DFT results

Formula; Symmetry; Case; Method; Remark; Result
Cd4ZnSe5; R3m, rhombohedral; -; r²SCAN+rVV10 and r²SCAN; -; h⁺ polaron eff. mass 0.85 m0
low-temperature La2WO6; -; antisite W on the La sublattice, Wyckoff site 4a, (x, y, z) = (0.07, 0.08, 0.92), atomic chemical potentials minimizing the defect formation energy; r²SCAN with HSE06 band edges; further charges may be stable; "defect formation energy at the valence band maximum (q = +3) -8.14 eV; defect formation energy at the valence band maximum (q = +2) -4.46 eV; defect formation energy at the valence band maximum (q = +1) -0.92 eV; defect formation energy at the valence band maximum (q = 0) 2.72 eV; defect formation energy at the valence band maximum (q = -1) 6.57 eV; defect formation energy at the valence band maximum (q = -2) 10.23 eV"
MnVSe4; P2/m; -; r²SCAN with spin–orbit coupling; -; "μ_orb of Mn (spins ∥ b) 0.030 μB; orbital contribution to the Mn magnetic moment with spins oriented along [1 0 −0.10] 0.027 μB; orbital contribution to the V magnetic moment with spins oriented along [1 0 −0.10] -0.025 μB"
MgNiIrGa; F-43m, cubic; -; r²SCAN; -; E_above_hull 35 meV per atom
VMnCoIr; Pmmm, orthorhombic; -; r²SCAN; -; "principal component of the electric field gradient at the iridium site 10.9 ×10²¹ V/m²; η_Q(Ir) 0.76; unsigned quadrupole coupling constant (QCC) of Ir 215 MHz; highest zero-field quadrupole resonance frequency of the Ir nuclei 118 MHz"
AlTaO4; I41md; W on Ta's site; r²SCAN with HSE06 band edges; -; no. of unpaired e⁻ (charge -1) 2
cubic lead titanate (100) grown on indium disilicate (110); -; -; r²SCAN+rVV10 with HSE06 band edges; -; "valence band discontinuity ΔE_v (positive if higher in PbTiO3) 2.19 eV; conduction band discontinuity ΔE_c (positive if higher in PbTiO3) 0.14 eV"
V3Al; P2_1/m, monoclinic; -; r²SCAN with spin–orbit coupling; -; "magnetocrystalline anisotropy coefficient 0.017 MJ/m³; E_MAE 0.0030 meV per magnetic atom"
YAuBi2; I4/mmm, tetragonal; 197Au Mössbauer spectroscopy; r²SCAN+rVV10; -; "gold quadrupole splitting Δ -0.45 mm/s; principal component of the electric field gradient at the gold site -4.25 ×10²¹ V/m²; η_Q(Au) 0.00"
AlInAs2(001) [zincblende (100)] grown on PZT 50/50 (110) [perovskite (100)]; -; -; r²SCAN+rVV10 with HSE06 band edges; this method missed its lab check; "valence band discontinuity ΔE_v (positive if higher in AlInAs2) 2.56 eV; conduction band discontinuity ΔE_c (positive if higher in AlInAs2) 0.84 eV"
LaFeNiP2; I-4m2, tetragonal; -; r²SCAN with spin–orbit coupling; -; "magnetocrystalline anisotropy coefficient 0.21 MJ/m³; E_MAE 0.11 meV per magnetic atom"
zirconium disilicide (010) deposited on Ca3BN3(110); -; -; r²SCAN+rVV10; -; interface dipole 2.71 eV